DFT results

Within ωB97M-V//ωB97X-D3(BJ), the gas-phase dissociative ionization e⁻ + La(OMe)2 → La(OMe) + OCH3⁺ (rearranged) + 2 e⁻ (remark: not checked against measurements) is found to have a thermodynamic energy threshold E$_{thr}$ at 0 K of 11.71 eV.

Within r²SCAN-D4//ωB97X-D3(BJ), the gas-phase dissociative ionization e⁻ + YCl2I → YCl2⁺ + I + 2 e⁻ (remark: not checked against measurements) is found to have a thermodynamic energy threshold E$_{thr}$ at 0 K of 10.40 eV.

Within B2GP-PLYP-D3(BJ)//ωB97X-D3(BJ), the gas-phase electron-impact reaction e + Ag(O$_2$CH) → Ag + O$_2$CH⁺ + 2e with rearrangement of the cation (remark: not checked against measurements) is found to have a thermodynamic energy threshold E$_{thr}$ at 0 K of 10.56 eV.

the gas-phase dissociative ionization e⁻ + Ru(allyl)Br → RuBr⁺ + allyl + 2 e⁻ was studied in PBE0-D3(BJ)//ωB97X-D3(BJ) (remark: not checked against measurements), where its thermodynamic energy threshold E$_{thr}$ at 0 K equals 11.10 eV.

Within ωB97M-V//ωB97X-D3(BJ), the polar dissociation of an isolated SOF$_4$ molecule to SOF$_3$⁺ and F⁻ by electron impact (remark: not checked against measurements) is found to have a thermodynamic energy threshold E$_{thr}$ at 0 K of 9.03 eV.

Within r²SCAN-D4//ωB97X-D3(BJ), the gas-phase dissociative electron attachment e⁻ + As(OMe)2 → As(OMe)⁻ + OCH3 (remark: not checked against measurements) is found to have a thermodynamic energy threshold E$_{thr}$ at 0 K of 2.02 eV.

Within ωB97M-V//ωB97X-D3(BJ), the gas-phase dissociative electron attachment e⁻ + Sn(nBu)Cl3 → Sn(nBu)Cl2⁻ + Cl (remark: not checked against measurements) is found to have a thermodynamic energy threshold E$_{thr}$ at 0 K of 0.70 eV.

Within CCSD(T)//ωB97X-D3(BJ), the polar dissociation of an isolated W(O)H molecule to WO⁺ and H⁻ by electron impact (remark: not checked against measurements; some of this molecule's thresholds have a large triples correction) is found to have a thermodynamic energy threshold E$_{thr}$ at 0 K of 9.82 eV.

Within B2GP-PLYP-D3(BJ)//ωB97X-D3(BJ), the reaction WFCl$_2$(g) + e⁻ → WCl$_2$(g) + F⁻(g) (remark: not checked against measurements; a ground state's spin is unsure) is found to have a thermodynamic energy threshold E$_{thr}$ at 0 K of 2.40 eV.

Within ωB97M-V//ωB97X-D3(BJ), the gas-phase dissociative ionization e⁻ + SiH2(NHMe2) → SiH(NHMe2) + H⁺ + 2 e⁻ (remark: not checked against measurements) is found to have a thermodynamic energy threshold E$_{thr}$ at 0 K of 16.84 eV.

the gas-phase dissociative ionization e⁻ + AlMe2(NMe2) → AlMe2⁺ + NMe2 + 2 e⁻ was studied in ωB97M-V//ωB97X-D3(BJ) (remark: not checked against measurements), where its thermodynamic energy threshold E$_{thr}$ at 0 K equals 10.14 eV.

the gas-phase dissociative ionization e⁻ + SiMe3(nBu) → SiMe2(nBu)⁺ + CH3 + 2 e⁻ was studied in r²SCAN-D4//ωB97X-D3(BJ) (remark: not checked against measurements), where its thermodynamic energy threshold E$_{thr}$ at 0 K equals 9.44 eV.

the polar dissociation of an isolated BiF$_4$ molecule to BiF$_3$⁺ and F⁻ by electron impact was studied in ωB97M-V//ωB97X-D3(BJ) (remark: not checked against measurements), where its thermodynamic energy threshold E$_{thr}$ at 0 K equals 10.09 eV.

Within B2GP-PLYP-D3(BJ)//ωB97X-D3(BJ), the gas-phase ion-pair formation e⁻ + TiCp(OMe)2 → TiCp(OMe)⁺ + OCH3⁻ + e⁻ (remark: not checked against measurements) is found to have a thermodynamic energy threshold E$_{thr}$ at 0 K of 8.88 eV.

the gas-phase dissociative ionization e⁻ + PPhCl2 → PPhCl + Cl⁺ + 2 e⁻ was studied in r²SCAN-D4//ωB97X-D3(BJ) (remark: not checked against measurements), where its thermodynamic energy threshold E$_{thr}$ at 0 K equals 16.22 eV.

the gas-phase dissociative ionization e⁻ + SnH2(OMe2) → SnH(OMe2) + H⁺ + 2 e⁻ was studied in CCSD(T)//ωB97X-D3(BJ) (remark: not checked against measurements), where its thermodynamic energy threshold E$_{thr}$ at 0 K equals 16.36 eV.

Within ωB97M-V//ωB97X-D3(BJ), the gas-phase ion-pair formation e⁻ + SiH2(iPr) → SiH2⁻ + iPr⁺ + e⁻ (remark: not checked against measurements) is found to have a thermodynamic energy threshold E$_{thr}$ at 0 K of 8.58 eV.

Within PBE0-D3(BJ)//ωB97X-D3(BJ), the polar dissociation of an isolated TaI$_3$ molecule to TaI$_2$⁺ and I⁻ by electron impact (remark: not checked against measurements; a ground state's spin is unsure) is found to have a thermodynamic energy threshold E$_{thr}$ at 0 K of 7.76 eV.

the gas-phase ion-pair formation e⁻ + AlH3(SMe2) → AlH2(SMe2)⁺ + H⁻ + e⁻ was studied in ωB97M-V//ωB97X-D3(BJ) (remark: not checked against measurements), where its thermodynamic energy threshold E$_{thr}$ at 0 K equals 8.35 eV.

Within ωB97M-V//ωB97X-D3(BJ), the reaction LaI$_3$(g) + e⁻ → LaI$_2$(g) + I⁻(g) (remark: not checked against measurements) is found to have a thermodynamic energy threshold E$_{thr}$ at 0 K of 0.97 eV.

Within PBE0-D3(BJ)//ωB97X-D3(BJ), the gas-phase dissociative electron attachment e⁻ + MoF4(OH) → MoF4 + OH⁻ (remark: not checked against measurements) is found to have a thermodynamic energy threshold E$_{thr}$ at 0 K of 1.69 eV.

Within ωB97M-V//ωB97X-D3(BJ), the gas-phase dissociative ionization e⁻ + Hf(EtCp) → Hf + EtCp⁺ + 2 e⁻ (remark: not checked against measurements; an atom's spin-orbit lowering may be too small; a ground state's spin is unsure) is found to have a thermodynamic energy threshold E$_{thr}$ at 0 K of 12.08 eV.

Within PBE0-D3(BJ)//ωB97X-D3(BJ), the gas-phase dissociative ionization e⁻ + TiCp(OMe) → TiCp + OCH3⁺ (rearranged) + 2 e⁻ (remark: not checked against measurements; a ground state's spin is unsure) is found to have a thermodynamic energy threshold E$_{thr}$ at 0 K of 12.20 eV.

the gas-phase ion-pair formation e⁻ + SnH3(iPr) → SnH2(iPr)⁺ + H⁻ + e⁻ was studied in CCSD(T)//ωB97X-D3(BJ) (remark: not checked against measurements), where its thermodynamic energy threshold E$_{thr}$ at 0 K equals 9.45 eV.